Computed values

r2SCAN+rVV10 gives the neutral Sb vacancy in orthorhombic ordered Sb2Se1.5S1.5 (Pmc2_1) (Sb-rich conditions) an E_f of 2.29 eV.

r²SCAN predicts that tetragonal La16MnPd31B32C16 (I-42m) has a density of 7.87 g/cm³, an energy above the lowest-energy combination of other phases of 37 meV per atom, a cohesive energy Ec of 5.92 eV/atom and a Fermi-level density of states of 0.35 per eV per atom.

r²SCAN gives Sc2CoIr5B2 (P4/mbm) a magnetic moment per atom of 0.05 μ_B/atom. In experiments on it, the saturation moment per atom is 0.12 μB (approximate).

r²SCAN predicts that the (100) surface of LiUNbO6 (P21/c) has an IP of 8.26 eV.